Crystal	Symmetry	System	Method	Ionization potential [eV]
GaAl₂PAs₂	Imm2	(010)-oriented surface, 12.0 Å thin film	SCAN	5.53